DFT results

Q: What does DFT (PBEsol) give for a (100)-oriented surface of InP (P4_2/mnm) (film 14.3 angstroms in thickness)?
A: The electron affinity (EA) is 4.24 eV.
In the lab, InP (F-43m) shows an electron affinity of 4.3 eV ((100) face, cleaned and annealed surface, UV photoemission).

Task: estimate the SevenNet-0+D3(BJ) (machine-learned potential) result for the (001) surface of LuPO4 (I41/a) (13.7 Å film).
Answer: surface energy σ 1.01 J/m2

Q: What does MACE-MPA-0+D3(BJ) (machine-learned potential) give for BaSrO2 (P4/mmm)?
A: The compression modulus is 79 GPa.

Task: estimate the r2SCAN meta-GGA result for a neutral Mn vacancy in MnRh4AuGa2 (P4/mmm) (32-atom cell, chemical potentials of the pure elements) (remark: doubtful: it includes the strain energy of another functional's geometry).
Answer: formation energy 2.44 eV

Q: What does MGGAC give for a (100)-oriented surface of WPt2Ni (I4/mmm) (film 9.5 angstroms in thickness)?
A: The mean density of states in a window of roughly ±0.2 eV centred on EF is 0.671 states/eV per atom.

Q: What does MACE-MPA-0 (machine-learned potential) give for CoAg2Cu2 (Fmmm)?
A: The volume per atom is 14.3 A^3/atom.

Task: estimate the r2SCAN meta-GGA result for a neutral Co vacancy (site 1 of 2) in MgCo (Fd-3m) (24-atom supercell).
Answer: mean density of states in a window of roughly ±0.4 eV centred on EF 0.612 states/eV per atom, DOS spin polarization near EF -44.82 %, total magnetic moment per cell 18.15 μB and maximum local spin moment 1.944 μB

Task: estimate the r2SCAN meta-GGA result for a (11-20)-oriented surface of Mn2ZnC (R-3m) (film 4.2 angstroms in thickness).
Answer: mean density of states in a window of roughly ±0.2 eV centred on EF 0.517 states/eV per atom, DOS spin polarization near EF -21.32 % and maximum local spin moment 3.260 μB